{"formula": "Hf₂RuGe₂ (hafnium ruthenium germanide)", "sg": "P4/mbm", "case": "(1 0 0) face, thickness t = 6.4 Å", "xc": "HSE06", "density of states within about 0.2 eV of the Fermi level [states/eV per atom]": 0.468}
{"formula": "La₃AuGa₂ intermetallic", "sg": "P4/mmm", "case": "(1 1 0) face, thickness t = 7.9 Å", "xc": "rMS-RPBEl", "density of states within about 0.2 eV of the Fermi level [states/eV per atom]": 0.969}
{"formula": "La₂BiTe (lanthanum bismuth telluride)", "sg": "I4₁/amd", "case": "(0 0 1) face, thickness t = 9.7 Å", "xc": "PBEsol", "remark": "doubtful", "density of states within about 0.2 eV of the Fermi level [states/eV per atom]": 0.436}
{"formula": "BaCu4As2", "sg": "R-3m", "case": "(10-10) surface, 6.0 Å film", "xc": "MS-PBEl", "density of states within about 0.2 eV of the Fermi level [states/eV per atom]": 0.325}
{"formula": "rocksalt TaC", "sg": "Fm3̄m", "case": "(0 0 1) face, thickness t = 6.7 Å", "xc": "LDA", "density of states within about 0.2 eV of the Fermi level [states/eV per atom]": 0.343}
{"formula": "Zr5Ga3", "sg": "I4/mcm", "case": "(101) surface, 11.9 Å film", "xc": "N12", "density of states within about 0.2 eV of the Fermi level [states/eV per atom]": 1.238}
{"formula": "Nb3WC4", "sg": "R-3m", "xc": "HSE12", "density of states within about 0.2 eV of the Fermi level [states/eV per atom]": 0.280}
{"formula": "Pt₄Sn intermetallic", "sg": "Imma", "xc": "rMS-RPBEl", "density of states within about 0.2 eV of the Fermi level [states/eV per atom]": 0.607}
{"formula": "Ti₂GaC (titanium gallium carbide)", "sg": "R3̄m", "case": "(112̄0) face, thickness t = 9.1 Å", "xc": "LDA", "density of states within about 0.2 eV of the Fermi level [states/eV per atom]": 0.724}
{"formula": "MoIr intermetallic", "case": "(110) film, t_film ≈ 10 Å, surface ∥ parent {100}_cubic, outermost Ir → Co", "xc": "vdW-DF", "density of states within about 0.2 eV of the Fermi level [states/eV per atom]": 1.093, "spin polarisation near the Fermi level [%]": -16.80}
{"formula": "Pd₂Al intermetallic", "sg": "I4/mmm", "xc": "PBEsol", "density of states within about 0.2 eV of the Fermi level [states/eV per atom]": 0.368, "mean Fermi velocity [10⁵ m/s]": 7.049}
{"formula": "RhCo₃ intermetallic", "sg": "Pm3̄m", "case": "(3 1 1) face, thickness t = 4.3 Å", "xc": "r2SCAN", "density of states within about 0.2 eV of the Fermi level [states/eV per atom]": 0.843, "spin polarisation near the Fermi level [%]": -72.53, "largest spin moment on one atom [μB]": 2.192}
{"formula": "LaZnGa₃ intermetallic", "sg": "P2₁/m", "xc": "HSE06", "density of states within about 0.2 eV of the Fermi level [states/eV per atom]": 0.265}
{"formula": "As1 P1 Sc2", "sg": "R3̄m", "case": "(112̄0) face, thickness t = 5.6 Å", "xc": "HISS", "density of states within about 0.2 eV of the Fermi level [states/eV per atom]": 0.228}
{"formula": "RuAgCu₂ intermetallic", "case": "(11-20) film, roughly 8 Å in thickness, outermost Ag sites occupied by Mg", "xc": "r2SCAN", "density of states within about 0.2 eV of the Fermi level [states/eV per atom]": 0.623, "spin polarisation near the Fermi level [%]": 0.33, "largest spin moment on one atom [μB]": 0.990}
{"formula": "Mo1 S2 Te2 Zr1", "sg": "Cm", "case": "sheet, 2 layers thick", "xc": "HSE06+D3(BJ)", "density of states within about 0.2 eV of the Fermi level [states/eV per atom]": 0.407}
{"formula": "Ag₈Cu intermetallic", "case": "(100) film, t_film ≈ 9 Å, surface ∥ parent {731}_cubic, outermost Ag → Au", "xc": "WC", "remark": "doubtful", "density of states within about 0.2 eV of the Fermi level [states/eV per atom]": 0.261}
{"formula": "BaMg₂Ge₂ (barium magnesium germanide)", "sg": "I4/mmm", "case": "(1 0 0) face, thickness t = 6.9 Å", "xc": "r2SCAN", "density of states within about 0.2 eV of the Fermi level [states/eV per atom]": 0.487}
{"formula": "Ti4NbN4", "sg": "I4/m", "case": "(100) surface, 10.0 Å film", "xc": "HSE06", "density of states within about 0.2 eV of the Fermi level [states/eV per atom]": 0.339}
{"formula": "La5Cu4Zn", "sg": "P4/mmm", "case": "(101) surface, 10.6 Å film", "xc": "vdW-DF", "density of states within about 0.2 eV of the Fermi level [states/eV per atom]": 0.985}
{"formula": "Ge1 Si3 W2", "sg": "Immm", "case": "(0 1 0) face, thickness t = 11.9 Å", "xc": "r2SCAN", "density of states within about 0.2 eV of the Fermi level [states/eV per atom]": 0.401}
{"formula": "WSnS₄ (tungsten tin sulfide)", "sg": "Cm", "case": "sheet, 4 layers thick", "xc": "HSE06", "density of states within about 0.2 eV of the Fermi level [states/eV per atom]": 0.187}
{"formula": "Pd2Ni6N", "case": "(111) film, about 8 Å thick (on the ordered crystal's own axes), with Co for the outermost Ni", "xc": "LDA", "density of states within about 0.2 eV of the Fermi level [states/eV per atom]": 1.623, "spin polarisation near the Fermi level [%]": -46.24, "largest spin moment on one atom [μB]": 1.481}
{"formula": "La₃ZnIn₂ intermetallic", "sg": "P3̄m1", "case": "(101̄0) face, thickness t = 9.4 Å", "xc": "PBEsol", "density of states within about 0.2 eV of the Fermi level [states/eV per atom]": 0.959}